{"formula": "monoclinic Na8Ta2WSe12", "sg": "Cc", "xc": "HSE06", "calculated least direct gap [eV]": 1.90}